Simulation summary

Compound  Case  Functional  Remark  E<sub>TS</sub> − E(gas-phase reactant) [eV]
the reaction CH3CH2I* → C2H5* + I* on Ru(0001) precovered with 1.3 PhEt per nm²  1.59 nm² cell, PhEt: ethylbenzene  rev-vdW-DF2  this method missed its lab check on clean surfaces' barriers; any barrier to entering the layer is left out  -0.85
reaction Ir(EtCp)(CO)2* → Ir(EtCp)(CO)* + CO* on Ir(111) precovered with 1.9 (EtCp) per nm²  in-plane cell area 1.61 nm²  optB88-vdW//rev-vdW-DF2  the same calculation in rev-vdW-DF2 missed its lab check on clean surfaces' barriers  -2.67